Q: What does MACE-MPA-0 (machine-learned potential) give for Sc3VO6 in R3?
A: The G_VRH is 74.41 GPa, the Young's modulus E in the Hill approximation is 194.9 GPa, the Γ-point frequency of the computational cell's topmost phonon branch is 605.3 cm-1, the formation energy referenced to the R-3c phases of V2O3 and Sc2O3 is 3.538 meV atom⁻¹, the polycrystalline Poisson's ratio ν (Hill average) is 0.310 and the vL (polycrystal) is 8.195 km/s.

Task: estimate the PBEsol result for CdZn4O5 in R3m.
Answer: G_VRH 32.05 GPa, Young's modulus E in the Hill approximation 88.98 GPa, C11 176.7 GPa, C12 111.1 GPa, C13 99.98 GPa and C33 223.9 GPa